DFT results

* hexagonal TiB$_{2}$: r2SCAN meta-GGA formation energy -1.1 eV per atom; vs measured: formation enthalpy -77.4 kcal/mol (298 K, oxygen bomb calorimetry)